Task: estimate the DFT-PBEsol result for La3SnP4 (Pm-3m) (remark: doubtful: the cell and its end members may not have kept one structure).
Answer: ΔH_mix relative to SnP (Fm-3m) and LaP (Fm-3m) 110.9 meV/atom